First-principles data

the learned potential PET-MAD, at its own relaxed structure and not DFT's gives MgZr3Sb5 [P63/mcm] an equilibrium volume predicted by a machine-learned interatomic potential of 23.35 Å^3/atom, a MLIP formation energy (MLIP-relaxed structures) of -0.466 eV atom⁻¹ and a ML-potential decomposition energy (negative if stable, all structures relaxed with the same potential) of 210 meV per atom.

the learned potential PET-OMATPES, at its own relaxed structure and not DFT's predicts that the rubidium nickel manganese oxide RbNiMn₂O₆ [Cm] has an equilibrium volume predicted by a machine-learned interatomic potential of 14.23 Å^3/atom, a MLIP formation energy (MLIP-relaxed structures) of -1.848 eV atom⁻¹ and a ML-potential decomposition energy (negative if stable, all structures relaxed with the same potential) of -46 meV per atom.

the learned potential PET-OMATPES, at its own relaxed structure and not DFT's predicts that the hafnium nickel silicide Hf₂Ni₃Si [P6₃/mmc] has an equilibrium volume predicted by a machine-learned interatomic potential of 13.63 Å^3/atom, a MLIP formation energy (MLIP-relaxed structures) of -0.664 eV atom⁻¹ and a ML-potential decomposition energy (negative if stable, all structures relaxed with the same potential) of 46 meV per atom.

the learned potential PET-OMATPES, at its own relaxed structure and not DFT's predicts that the strontium cobalt platinum oxide SrCo₂PtO₆ [P-31c] has an equilibrium volume predicted by a machine-learned interatomic potential of 12.91 Å^3/atom, a MLIP formation energy (MLIP-relaxed structures) of -1.526 eV atom⁻¹ and a ML-potential decomposition energy (negative if stable, all structures relaxed with the same potential) of -34 meV per atom.

the learned potential PET-MAD, at its own relaxed structure and not DFT's gives the Pt-Cu-Al compound Pt₆Cu₂Al₇ [R-3] an equilibrium volume predicted by a machine-learned interatomic potential of 15.80 Å^3/atom, a MLIP formation energy (MLIP-relaxed structures) of -0.884 eV atom⁻¹ and a ML-potential decomposition energy (negative if stable, all structures relaxed with the same potential) of 64 meV per atom.

the learned potential PET-OMATPES, at its own relaxed structure and not DFT's predicts that Gd7 Lu2 N7 O3 [R3m] has an equilibrium volume predicted by a machine-learned interatomic potential of 14.83 Å^3/atom, a MLIP formation energy (MLIP-relaxed structures) of -2.312 eV atom⁻¹ and a ML-potential decomposition energy (negative if stable, all structures relaxed with the same potential) of 78 meV per atom.

the learned potential PET-OMATPES, at its own relaxed structure and not DFT's gives Ni1 O5 Sb1 Tl2 [P1] an equilibrium volume predicted by a machine-learned interatomic potential of 16.08 Å^3/atom, a MLIP formation energy (MLIP-relaxed structures) of -1.149 eV atom⁻¹ and a ML-potential decomposition energy (negative if stable, all structures relaxed with the same potential) of 57 meV per atom.

the learned potential PET-OMat, at its own relaxed structure and not DFT's gives LiErMg3O5 [Imm2] an equilibrium volume predicted by a machine-learned interatomic potential of 10.62 Å^3/atom, a MLIP formation energy (MLIP-relaxed structures) of -2.763 eV atom⁻¹ and a ML-potential decomposition energy (negative if stable, all structures relaxed with the same potential) of 54 meV per atom.

the learned potential PET-MAD, at its own relaxed structure and not DFT's gives the potassium lutetium fluoride KLu₂F₇ [Cmmm] an equilibrium volume predicted by a machine-learned interatomic potential of 14.49 Å^3/atom, a MLIP formation energy (MLIP-relaxed structures) of -4.146 eV atom⁻¹ and a ML-potential decomposition energy (negative if stable, all structures relaxed with the same potential) of 36 meV per atom.

the learned potential PET-MAD, at its own relaxed structure and not DFT's predicts that the magnesium titanium oxide MgTi₂O₄ [Cmcm] has an equilibrium volume predicted by a machine-learned interatomic potential of 9.76 Å^3/atom, a MLIP formation energy (MLIP-relaxed structures) of -3.096 eV atom⁻¹ and a ML-potential decomposition energy (negative if stable, all structures relaxed with the same potential) of 41 meV per atom.

the learned potential PET-OMATPES, at its own relaxed structure and not DFT's predicts that the bismuth iron molybdenum oxide Bi₂Fe₂Mo₂O₁₃ [P312] has an equilibrium volume predicted by a machine-learned interatomic potential of 15.20 Å^3/atom, a MLIP formation energy (MLIP-relaxed structures) of -1.660 eV atom⁻¹ and a ML-potential decomposition energy (negative if stable, all structures relaxed with the same potential) of 11 meV per atom.

the learned potential PET-MAD, at its own relaxed structure and not DFT's predicts that B1 O6 Ta1 Th1 [Cmcm] has an equilibrium volume predicted by a machine-learned interatomic potential of 13.19 Å^3/atom, a MLIP formation energy (MLIP-relaxed structures) of -3.249 eV atom⁻¹ and a ML-potential decomposition energy (negative if stable, all structures relaxed with the same potential) of 96 meV per atom.